First-principles data

According to r2SCAN ΔSCF, a metal with a share of the trapped electrons at interstitial H (charge -1; with two electrons trapped on metals) in amorphous InGaZnO4 of low density (5.24 g/cm³) (remark: not checked against measurements; a learned potential made the glass; without the cell's charged background, about 0.2 eV higher per unit of positive charge; some sites may ionize in a larger cell; most sites include a lasting rearrangement of the glass; most sites are probably less stable than at charge +1) has a mean Zn 2p core-level binding-energy shift over 5 Zn sites (relative to the Zn mean in the defect-free film) of 0.16 eV, a Zn 2p binding energy minus its mean value in the defect-free film (minimum over 5 Zn sites) of -0.19 eV and a ΔBE(Zn 2p) relative to the Zn mean in the defect-free film (max of 5 Zn sites) of 0.64 eV.

According to HSE06 ΔSCF on r2SCAN geometries, a Zn atom (with a share of the trapped electrons; neighbours O at 1.94 and 2.19 Å; nearest metal Zn at 2.51 Å; 3.98 Å from the defect) at interstitial H (charge -1; as a hydroxyl; nearest metals Zn at 2.3 Å, Zn at 2.5 Å, Zn at 2.8 Å, Zn at 3.0 Å and Zn at 3.4 Å) in a-GaZnO (Ga:Zn = 1:5) (remark: not checked against measurements; a learned potential made the glass; metals trap two of the electrons, and in HSE06 such forms are almost never as stable as charge +1; includes a lasting rearrangement of the glass; without the cell's charged background, about 0.2 eV higher per unit of positive charge) has a Zn 2p core-level shift (CLS) from the mean Zn binding energy in the pristine film of 0.20 eV.

According to r2SCAN ΔSCF, a metal with a share of the trapped electrons at an O vacancy (charge 0) in a-InZnO (In:Zn = 1:2) (remark: not checked against measurements; a learned potential made the glass; some sites may ionize in a larger cell; some sites aren't minima in HSE06; some sites include a lasting rearrangement of the glass) has a mean Zn 2p binding energy of the 19 sites bound to 3 O minus that of all Zn atoms in the defect-free film of 0.07 eV.

At the HSE06 ΔSCF on r2SCAN geometries level, a Zn atom (with a share of the trapped electrons; neighbours O at 2.00, 2.04 and 2.09 Å; nearest metal Ga at 2.37 Å; 5.36 Å from the defect) at an O vacancy holding one H (charge -1; as H on metal; the missing O was bonded to 2 Ga and 2 Zn; nearest metals Zn at 1.8 Å, Zn at 2.2 Å, Ga at 2.7 Å, Ga at 3.1 Å and Ga at 3.4 Å) in In-Ga-Zn oxide (amorphous, 1:3:6 metal atomic ratio) (remark: not checked against measurements; a learned potential made the glass; it may ionize in a larger cell; metals trap two of the electrons, and in HSE06 such forms are almost never as stable as charge +1; without the cell's charged background, about 0.2 eV higher per unit of positive charge) shows a Zn 2p core-level shift (CLS) from the mean Zn binding energy in the pristine film of -0.18 eV.